Relaxed structures from a DFT study of NiI2 adsorbed on Al-terminated Ni2Al3(10-11)

They can include metastable forms and reference structures, such as a clean host or a free molecule. Learned potentials proposed many of the starting structures, and made any amorphous part.

A slab (Al60I2Ni31), relaxed in rev-vdW-DF2 with the first 50 atoms held:
93
Lattice="11.7163 0 0 -5.5533 10.3166 0 0 0 25" pbc="T T F"
Al 5.361 1.13 6
Al 1.908 3.193 6
Al -1.546 5.256 6
Al 6.716 7.32 6
Al 3.262 9.383 6
Al 2.685 0.572 6.107
Al 8.154 1.882 6.054
Al -0.769 2.635 6.107
Al 4.7 3.946 6.054
Al 7.493 4.698 6.107
Al 1.246 6.009 6.054
Al 4.039 6.762 6.107
Al -2.208 8.072 6.054
Al 0.585 8.825 6.107
Al 6.055 10.136 6.054
Ni 9.837 0.777 7.418
Ni 6.383 2.841 7.418
Ni 2.929 4.904 7.418
Ni -0.524 6.967 7.418
Ni -3.978 9.031 7.418
Ni 7.162 0.221 7.528
Ni 3.708 2.284 7.528
Ni 0.254 4.348 7.528
Ni -3.2 6.411 7.528
Ni 5.063 8.474 7.528
Al 2.598 0.427 8.839
Al -0.856 2.49 8.839
Al 7.407 4.553 8.839
Al 3.953 6.617 8.839
Al 0.499 8.68 8.839
Al 5.391 1.179 8.892
Al 8.184 1.932 8.946
Al 1.937 3.243 8.892
Al 4.73 3.995 8.946
Al -1.517 5.306 8.892
Al 1.276 6.059 8.946
Al 6.746 7.369 8.892
Al -2.178 8.122 8.946
Al 3.292 9.433 8.892
Al 6.085 10.185 8.946
Ni 7.074 0.074 10.257
Ni 3.62 2.138 10.257
Ni 0.166 4.201 10.257
Ni -3.287 6.264 10.257
Ni 4.975 8.328 10.257
Ni 0.945 1.582 10.366
Ni 9.207 3.645 10.366
Ni 5.753 5.708 10.366
Ni 2.299 7.771 10.366
Ni -1.155 9.835 10.366
Al 8.109 1.804 11.642
Al 4.647 3.858 11.641
Al 1.195 5.92 11.64
Al -2.255 7.995 11.642
Al 2.617 0.448 11.706
Al -0.846 2.517 11.706
Al 7.416 4.569 11.707
Al 3.984 6.669 11.749
Al 0.508 8.695 11.707
Al 5.995 10.035 11.687
Al 5.418 1.218 11.775
Al 1.961 3.282 11.754
Al -1.496 5.348 11.775
Al 6.791 7.407 11.758
Al 3.303 9.49 11.758
Ni 9.917 0.869 13.243
Ni 0.843 1.41 13.191
Ni 9.084 3.473 13.211
Ni 2.971 4.973 13.237
Ni 5.626 5.521 13.184
Ni 2.194 7.571 13.184
Ni -3.935 9.144 13.243
Ni -1.248 9.645 13.211
Ni 6.451 2.914 13.282
Ni -0.492 7.061 13.282
Al 8.019 1.546 14.409
Al 4.552 3.684 14.43
Al 7.513 4.832 14.446
Al 1.086 5.754 14.429
Al 6.56 7.406 14.425
Al -2.439 7.793 14.409
Al 0.694 8.906 14.446
Al 3.412 9.287 14.425
Al 2.729 0.619 14.471
Al 5.363 1.108 14.48
Al -0.748 2.696 14.471
Al 1.9 3.18 14.454
Al -1.567 5.247 14.48
Al 3.974 6.652 14.635
Al 6.01 10.062 14.659
Ni 4.984 8.344 15.959
I 3.852 6.455 17.364
I 6.108 10.238 17.384

A slab (Al60I2Ni31), relaxed in rev-vdW-DF2 with the first 50 atoms held:
93
Lattice="11.7163 0 0 -5.5533 10.3166 0 0 0 25" pbc="T T F"
Al 5.361 1.13 6
Al 1.908 3.193 6
Al -1.546 5.256 6
Al 6.716 7.32 6
Al 3.262 9.383 6
Al 2.685 0.572 6.107
Al 8.154 1.882 6.054
Al -0.769 2.635 6.107
Al 4.7 3.946 6.054
Al 7.493 4.698 6.107
Al 1.246 6.009 6.054
Al 4.039 6.762 6.107
Al -2.208 8.072 6.054
Al 0.585 8.825 6.107
Al 6.055 10.136 6.054
Ni 9.837 0.777 7.418
Ni 6.383 2.841 7.418
Ni 2.929 4.904 7.418
Ni -0.524 6.967 7.418
Ni -3.978 9.031 7.418
Ni 7.162 0.221 7.528
Ni 3.708 2.284 7.528
Ni 0.254 4.348 7.528
Ni -3.2 6.411 7.528
Ni 5.063 8.474 7.528
Al 2.598 0.427 8.839
Al -0.856 2.49 8.839
Al 7.407 4.553 8.839
Al 3.953 6.617 8.839
Al 0.499 8.68 8.839
Al 5.391 1.179 8.892
Al 8.184 1.932 8.946
Al 1.937 3.243 8.892
Al 4.73 3.995 8.946
Al -1.517 5.306 8.892
Al 1.276 6.059 8.946
Al 6.746 7.369 8.892
Al -2.178 8.122 8.946
Al 3.292 9.433 8.892
Al 6.085 10.185 8.946
Ni 7.074 0.074 10.257
Ni 3.62 2.138 10.257
Ni 0.166 4.201 10.257
Ni -3.287 6.264 10.257
Ni 4.975 8.328 10.257
Ni 0.945 1.582 10.366
Ni 9.207 3.645 10.366
Ni 5.753 5.708 10.366
Ni 2.299 7.771 10.366
Ni -1.155 9.835 10.366
Al 4.645 3.871 11.641
Al 6.015 10.051 11.641
Al 2.603 0.442 11.7
Al 8.106 1.801 11.655
Al -0.837 2.516 11.72
Al 7.42 4.582 11.72
Al 1.17 5.915 11.688
Al 3.964 6.628 11.7
Al -2.254 7.961 11.688
Al 0.518 8.712 11.728
Al 5.414 1.236 11.752
Al 1.969 3.281 11.761
Al -1.495 5.342 11.789
Al 6.764 7.415 11.761
Al 3.33 9.48 11.752
Ni 2.216 7.608 13.148
Ni -1.259 9.684 13.148
Ni 0.832 1.385 13.205
Ni 9.106 3.476 13.205
Ni 5.634 5.516 13.205
Ni -0.473 7.053 13.229
Ni 9.896 0.863 13.273
Ni 6.431 2.932 13.273
Ni 2.956 5.006 13.274
Ni -3.901 9.103 13.274
Al 5.399 1.08 14.439
Al 8.021 1.659 14.45
Al 1.827 3.227 14.45
Al 4.498 3.647 14.413
Al 6.784 7.265 14.449
Al 3.201 9.393 14.439
Al 5.888 9.815 14.413
Al 2.745 0.672 14.453
Al -0.743 2.697 14.487
Al 7.535 4.751 14.487
Al -1.539 5.271 14.512
Al 4.098 6.863 14.453
Al 1.211 5.899 14.634
Al -2.287 7.99 14.634
Al 0.57 8.799 14.55
Ni -0.494 7.018 15.861
I 1.568 6.407 17.321
I -1.997 8.56 17.32
